Calculated properties

formula & space group & lab value & functional & refractive index in HSE06 & birefringence in HSE06 \\
\hline
FeV2O6 & C2/m & - & HSE06, on the structure from r²SCAN+U, of the electrons alone, at long wavelengths & 2.253 & 0.169 \\
CuNbN2 & R-3m & - & HSE06, on the structure from r²SCANh, of the electrons alone, at long wavelengths & 3.434 & 0.564 \\
AgAlGeSe4 & I-4 & - & HSE06, on the structure from r²SCANh, of the electrons alone, at long wavelengths & 2.535 & 0.014 \\
chalcopyrite CuBSe2 & I-42d & - & HSE06, on the structure from r²SCANh, of the electrons alone, at long wavelengths & 2.790 & 0.028 \\
baddeleyite-type niobium oxynitride & - & - & HSE06, on the structure from r²SCANh, of the electrons alone, at long wavelengths & 2.888 & 0.282 \\
disilver trioxide & Fdd2 & - & HSE06, on the structure from r²SCAN, of the electrons alone, at long wavelengths & 2.960 & 0.829 \\
Sr2La2O5 & Cmce & - & HSE06, on the structure from r²SCAN+rVV10, of the electrons alone, at long wavelengths & 2.003 & 0.061 \\
Mg2CdTeSe2 & Cmc2_1 & - & HSE06, on the structure from B3LYP, of the electrons alone, at long wavelengths & 2.251 & 0.026 \\
Tl2SeBr4 & I4/mmm & - & HSE06, on the structure from HSEsol, of the electrons alone, at long wavelengths & 2.137 & 0.300 \\
Ba2SrTeO6 & R-3 & - & HSE06, on the structure from r²SCANh, of the electrons alone, at long wavelengths & 1.869 & 0.010 \\
ilmenite-type MgGeO3 & R-3 & MgGeO3 (phase not stated): refractive index = 1.759 (at 589 nm, greatest principal value) & HSE06, on the structure from r²SCAN, of the electrons alone, at long wavelengths & 1.817 & 0.076 \\
NaCu(SO4)F & C2/c & - & HSE06, on the structure from r²SCAN+U, of the electrons alone, at long wavelengths & 1.601 & 0.093 \\
AsPO5 & P2_12_12_1 & - & HSE06, on the structure from r²SCAN+rVV10, of the electrons alone, at long wavelengths & 1.724 & 0.050 \\
alpha-lithium nitridoborate & - & - & HSE06, on the structure from r²SCAN, of the electrons alone, at long wavelengths & 1.893 & 0.063 \\
double perovskite Sr2CoTeO6 & - & - & HSE06, on the structure from r²SCAN+U, of the electrons alone, at long wavelengths & 1.945 & 0.007 \\
barium zinc niobate & P-3m1 & - & HSE06, on the structure from r²SCAN, of the electrons alone, at long wavelengths & 2.109 & 0.022 \\